Calculated properties

Q: What does r2SCAN ΔSCF on r2SCAN+rVV10 geometries give for a surface Co atom (bonded to 9 Co, and to C of the adsorbate; 0.1 Å above the adsorbate-free surface's top heavy atom; one of 2 alike) beside the adsorbed product of the step Co(C5H5)(CO)* → Co(C5H5)* + CO* (earlier: CoCp(CO)2 dissociates at its bond to CO) on bare Co(0001) (coverage 1.19 per nm²) (remark: its lab check passed, but had no case like this; its calibration, in a metal, may not carry over; the product may have lower forms; about the mean of a spin-split line)?
A: The Co 2p3/2 binding energy (referenced to the Fermi level, calibrated to one measured line) is 778.78 eV.

Task: estimate the HSE06 on r2SCAN geometries result for AlSb (F-43m) with Te on 6.25% of the Sb sites (1.1×10²¹ cm⁻³) (periodic array of neutral dopants, at the undoped r2SCAN+rVV10 lattice, no spin-orbit coupling) (remark: not checked against measurements; the sampled k-points may miss some valleys).
Answer: E_F − E_C 0.274 eV